Computed values

Compound  Symmetry  Case  Theory  Remark  ΔEf [eV]
Na3Mg2BiO6  C2/m  neutral Li interstitial, 36-atom cell, from the pure elements  PET-OMat-S (machine-learned potential)  -  -0.42
Mn6N  #12  neutral nitrogen self-interstitial, 28-atom supercell, Mn-rich conditions  SCAN  doubtful: it includes the strain energy of another functional's geometry  -2.12
YCu2Zn  #62  neutral yttrium-on-copper antisite (9-fold site), 32 atoms per supercell, pure elements as reference  OFR2  doubtful: it includes the strain energy of another functional's geometry  1.59
Rb2KYF6  #14  neutral potassium self-interstitial, 40 atoms per supercell, pure elements as reference  PET-OMat-S (machine-learned potential)  -  0.47
GdH3  #165  neutral interstitial lithium, 24-atom supercell, Gd-rich conditions  PET-OMat-S (machine-learned potential)  -  0.03
In2Ga2P3As  Amm2  neutral P vacancy (site 2 of 2), 32-atom cell, from the pure elements  r²SCAN+D3(BJ)-ATM  -  2.75
Ti5TaAl2C4  #164  neutral carbon vacancy (next to 6 Ti), 48 atoms per supercell, pure elements as reference  GAM  doubtful: it includes the strain energy of another functional's geometry  1.05
Bi2InSe4I  #12  neutral selenium vacancy (next to 2 Bi and 1 In), 24 atoms per supercell, pure elements as reference  WC  doubtful: it includes the strain energy of another functional's geometry  1.80
Fe2ZnAl  #123  neutral zinc-on-iron antisite, 32 atoms per supercell, pure elements as reference  r²SCAN+rVV10  doubtful: it includes the strain energy of another functional's geometry  0.30
Hf3GaN2  #194  neutral interstitial carbon, 48 atoms per supercell, pure elements as reference  PBEsol  -  2.02
Pt5In2  #66  neutral interstitial oxygen, 28-atom supercell, Pt-rich conditions  HSE06  doubtful: it includes the strain energy of another functional's geometry  0.21
Pb5SnTe6  P2/m  neutral Pb-on-Te antisite (site 4 of 4), 24-atom cell, from the pure elements  r2SCAN  -  2.34
CaY2SnN  P4/mmm  neutral B interstitial, 30-atom cell, from the pure elements  HSE06  doubtful: it includes the strain energy of another functional's geometry  1.12
Ba2Ir3O8  C2/m  neutral O vacancy (site 2 of 3), 26-atom cell, from the pure elements  r2SCAN  -  3.12
Cd3Hg2SeTe4  #160  neutral cadmium vacancy (next to 4 Te), 40 atoms per supercell, pure elements as reference  r2SCAN  -  2.54
SnGeTe3  #162  neutral tellurium-on-tin antisite, 30 atoms per supercell, pure elements as reference  optB86b-vdW  doubtful: it includes the strain energy of another functional's geometry  0.88